Calculated properties

Q: What does HSE06 on r²SCAN geometries give for Te on Si's site at the 90° Shockley partial in Si [Fd-3m] (Burgers vector 1/6⟨112⟩, line along ⟨110⟩, glide plane (111), core structure: glide set, with the double-period reconstruction, one defect per 15.4 Å of line) (remark: the same calculation in r2SCAN missed its lab check)?
A: The E_b to the dislocation (E_b > 0 attractive), E_F at midgap, q_core = +1, q_bulk = +2 is 0.58 eV, the E_b to the dislocation (q = +2, E_b > 0 attractive) is 0.34 eV, the E_b to the dislocation (q = +1, E_b > 0 attractive) is 0.77 eV and the E_b to the dislocation (q = 0, E_b > 0 attractive) is 1.14 eV.